First-principles data

Formula & Symmetry & System & Theory & Remark & ³¹P isotropic hyperfine interaction a_iso [MHz] & b(³¹P) (A∥ = a + 2b) [MHz] \\
\hline
ZrSiO4 & I41/amd & F on O's site next to P on Si's site, charge -1, spin 1/2, about C1 symmetry, nucleus: P with 3 O at 1.62 to 1.65 Å, part of the defect, 3.06 Å from the atom with the most spin & r2SCAN on HSE06 geometries & this charge is never the stable one; the isotropic part lacks core polarization & 274 & 13.1 \\
cubic GaP & - & Ga-site Mg next to a missing P atom, charge -3, spin 1/2, about Cs symmetry, nucleus: P with 4 Ga at 2.33 to 2.43 Å, 2.43 Å from the atom with the most spin, mean of 2 alike & DD-PBE0 on HSE06 geometries & the isotropic part lacks core polarization & 64.1 & 7.53 \\
wurtzite GaN & - & Ga-site Ca next to N-site P, charge 0, spin 1/2, about C3v symmetry, nucleus: P with 3 Ga at 2.23 Å and 1 Ca at 2.61 Å, part of the defect and with the most spin & PBEsol on HSE06 geometries & the isotropic part lacks core polarization; in a test radical the isotropic part was over 25% off the all-electron value & 99.6 & 194 \\
zinc-blende InP & F-43m & Au on In's site, charge +1, spin 3/2, about Td symmetry, nucleus: P with 4 In at 2.56 to 2.57 Å, 6.42 Å from the atom with the most spin, mean of 12 alike & hybrid DFT (HSE06) & the ground state is unsure; the isotropic part lacks core polarization & 6.93 & 4.75 \\